Calculated properties

Crystal  Space group  System  Functional  Remark  Result
trigonal lithium titanium sulfide LiTi3S6  P-3m1  Zr_Ti defect (site 2 of 2), 1 in 9  GFN1-xTB (tight binding)  doubtful: it relaxed to a cell whose proportions differ from the given one's by over 8%  DOS within ~0.4 eV of EF 0.786 states/eV per atom
trigonal ordered Ta0.5Nb0.5SSe  P3m1  -  PBE+D3(BJ)  doubtful  DOS within ~0.4 eV of EF 0.660 states/eV per atom
orthorhombic Ta5NbC3N3  Amm2  -  r2SCAN  -  DOS within ~0.4 eV of EF 0.310 states/eV per atom
tetragonal K-Mg-Sn compound K2Mg5Sn3  I4/mmm  -  PBEsol  -  DOS within ~0.4 eV of EF 0.257 states/eV per atom
B4N3As  P3m1  C substituting for N (site 2 of 3), 16.7% C  GFN1-xTB (tight binding)  -  DOS within ~0.4 eV of EF 0.041 states/eV per atom
hexagonal Co-Cu compound Co3Cu  P-6m2  Ni_Co defect (next to 12 Co), 16.7% Ni  vdW-DF-cx  -  DOS within ~0.4 eV of EF 1.035 states/eV per atom; spin polarization P close to the Fermi level -57.30 %; net spin magnetisation per cell 8.43 Bohr magnetons; maximum site-projected spin moment 1.590 Bohr magnetons
rhombohedral Si2CGe  R3m  P_C defect, 1 in 7  PBEsol  -  DOS within ~0.4 eV of EF 0.226 states/eV per atom
monoclinic Zr-Al compound ZrAl3  C2/m  v_Zr⁰ defect, 32-atom cell  PBE  -  DOS within ~0.4 eV of EF 0.312 states/eV per atom
Pb2Si2Ge3C  Fmm2  -  PBEsol  -  DOS within ~0.4 eV of EF 0.323 states/eV per atom
1T-PtTe2  -  As_Te defect, 1 in 18  r2SCAN+D3(BJ)  -  DOS within ~0.4 eV of EF 0.308 states/eV per atom
Cd3S2Se  P-3m1  As substituting for S, 1 in 8  LDA  doubtful: the average over energy may be far from the value at the Fermi level itself, and can even change the other way  DOS within ~0.4 eV of EF 0.297 states/eV per atom
dyscrasite (Ag3Sb)  Pmm2  -  revTPSS  -  DOS within ~0.4 eV of EF 0.286 states/eV per atom